DFT results

crystal  space group  case  theory  remark  result
AlPtMo₃Ti₃  R3  gallium at the aluminum position, 1-in-4 replacement  DFT-r2SCAN  -  D(E) averaged from about 0.4 eV below to about 0.4 eV above EF 0.875 states/eV per atom
cubic triniobium tin  -  -  BLYP  -  D(E) averaged from about 0.4 eV below to about 0.4 eV above EF 1.195 states/eV per atom
Ni₁₂WRe₂  I4/m  -  optB86b-vdW  -  D(E) averaged from about 0.4 eV below to about 0.4 eV above EF 0.935 states/eV per atom
Nb3Ir  Pm-3n  V substituting for Ir, 1 in 8  vdW-DF3-opt2  -  D(E) averaged from about 0.4 eV below to about 0.4 eV above EF 0.808 states/eV per atom
Zr₃SSe₄Te  P3m1  iodine at the sulfur position, 1-in-4 replacement  r2SCAN+D3(BJ)  -  D(E) averaged from about 0.4 eV below to about 0.4 eV above EF 0.247 states/eV per atom
B2 TbMg  -  manganese at the magnesium position, doped with 25% manganese  PBEsol+SOC  -  D(E) averaged from about 0.4 eV below to about 0.4 eV above EF 3.559 states/eV per atom; net spin magnetization integrated over the cell 26.92 μB; maximum local spin moment 5.638 μB; maximum absolute m_orb over all atomic sites 1.734 μB
MoReS2Te2  Imm2  -  DFT-r2SCAN  -  D(E) averaged from about 0.4 eV below to about 0.4 eV above EF 0.414 states/eV per atom
La4AgAl  P4/mmm  -  BEEF-vdW  -  D(E) averaged from about 0.4 eV below to about 0.4 eV above EF 1.285 states/eV per atom
W2Mo5C7  P-6m2  Ta substituting for Mo (site 1 of 3), 20% Ta  MGGAC  -  D(E) averaged from about 0.4 eV below to about 0.4 eV above EF 0.255 states/eV per atom
AlWO₄  Cmmm  potassium at the tungsten position, 1-in-4 replacement  rMS-RPBEl  -  D(E) averaged from about 0.4 eV below to about 0.4 eV above EF 0.067 states/eV per atom
Al₃MnBa  Pm3̄m  lanthanum at the barium position, 1-in-8 replacement  DFT-r2SCAN  doubtful  D(E) averaged from about 0.4 eV below to about 0.4 eV above EF 0.334 states/eV per atom
MoV₂B₄  Immm  gallium at the boron position (9-fold site), 1-in-20 replacement  SG4  -  D(E) averaged from about 0.4 eV below to about 0.4 eV above EF 0.433 states/eV per atom
cubic Laves phase Co₂Ti  -  -  AM05  -  D(E) averaged from about 0.4 eV below to about 0.4 eV above EF 1.429 states/eV per atom
Rh₅Sc₂B₂Si  P4/mbm  carbon at the boron position, 1-in-8 replacement  DFT-PBEsol  -  D(E) averaged from about 0.4 eV below to about 0.4 eV above EF 0.278 states/eV per atom
Nb5WCN5  Cm  neutral N vacancy (site 2 of 5), 36-atom cell  r2SCAN+D3(BJ)  -  D(E) averaged from about 0.4 eV below to about 0.4 eV above EF 0.238 states/eV per atom
ruthenium(IV) oxide  Pa3̄  palladium at the ruthenium position, 1-in-8 replacement  BEEF-vdW  -  D(E) averaged from about 0.4 eV below to about 0.4 eV above EF 0.528 states/eV per atom
CaAu4Al8Si  P4mm  -  DFT-r2SCAN  -  D(E) averaged from about 0.4 eV below to about 0.4 eV above EF 0.258 states/eV per atom
ZrY₂N₃  I4/mmm  scandium at the yttrium position, 1-in-10 replacement  DFT-HSE06  -  D(E) averaged from about 0.4 eV below to about 0.4 eV above EF 0.156 states/eV per atom
GaMo₂C MAX phase  P6₃/mmc  -  DFT-r2SCAN  -  D(E) averaged from about 0.4 eV below to about 0.4 eV above EF 0.549 states/eV per atom
AlB2-type scandium diboride  -  gallium at the scandium position, doped with 12.5% gallium  DFT-PBEsol  -  D(E) averaged from about 0.4 eV below to about 0.4 eV above EF 0.288 states/eV per atom
Ti2Mo2Rh  I4/mmm  -  WC  -  D(E) averaged from about 0.4 eV below to about 0.4 eV above EF 0.548 states/eV per atom
VBaO₂H  P4/mmm  -  DFT-HSE06  -  D(E) averaged from about 0.4 eV below to about 0.4 eV above EF 0.003 states/eV per atom; maximum local spin moment 1.583 μB
Ti₃Hf₂C₄  C2/m  oxygen at the carbon position (next to 1 Hf and 5 Ti), 1-in-12 replacement  r2SCAN+D3(BJ)  -  D(E) averaged from about 0.4 eV below to about 0.4 eV above EF 0.301 states/eV per atom
Ta4NbC4  I4/m  -  SOGGA  -  D(E) averaged from about 0.4 eV below to about 0.4 eV above EF 0.364 states/eV per atom
Pt₃TeSSe₄  P3  neutral tellurium antisite on the selenium site (site 2 of 2), supercell of 27 atoms  rMS-RPBEl  -  D(E) averaged from about 0.4 eV below to about 0.4 eV above EF 0.248 states/eV per atom
InZn₁₂  C2/m  -  DFT-PBEsol  -  D(E) averaged from about 0.4 eV below to about 0.4 eV above EF 0.325 states/eV per atom
Zn₆Ag₅CuSr₆  P6̄2m  -  BEEF-vdW  -  D(E) averaged from about 0.4 eV below to about 0.4 eV above EF 0.632 states/eV per atom
ZnPtBa  P6₃/mmc  -  DFT-HSE06  -  D(E) averaged from about 0.4 eV below to about 0.4 eV above EF 0.353 states/eV per atom
Ru7Ir3  P-6m2  Fe substituting for Ru (site 4 of 4), 14.3% Fe  rVV10  -  D(E) averaged from about 0.4 eV below to about 0.4 eV above EF 0.980 states/eV per atom; spin polarization P close to the Fermi level 0.82 %; net spin magnetization integrated over the cell 1.941 μB; maximum local spin moment 2.186 μB
BiInMg₂  Pmmn  mercury at the indium position, 1-in-8 replacement  N12  -  D(E) averaged from about 0.4 eV below to about 0.4 eV above EF 0.443 states/eV per atom
V3CoNi2Si3  P3m1  As substituting for Si (site 2 of 3), 1 in 12  WC  -  D(E) averaged from about 0.4 eV below to about 0.4 eV above EF 0.806 states/eV per atom; spin polarization P close to the Fermi level -2.39 %; net spin magnetization integrated over the cell 7.552 μB; maximum local spin moment 1.201 μB
IrMn₂Hf₃  P4/mmm  molybdenum at the hafnium position (next to 6 Hf and 8 Mn), doped with 16.7% molybdenum  DFT-PBEsol  -  D(E) averaged from about 0.4 eV below to about 0.4 eV above EF 0.519 states/eV per atom; net spin magnetization integrated over the cell 0.000 μB; maximum local spin moment 0.000 μB